DFT results

- BaCuSn (P-6m2): LDA density of states within about 0.4 eV of the Fermi energy 0.735 states/eV per atom
- Mg6ZnGa (Amm2): r2SCAN+D4 density of states within about 0.4 eV of the Fermi energy 0.324 states/eV per atom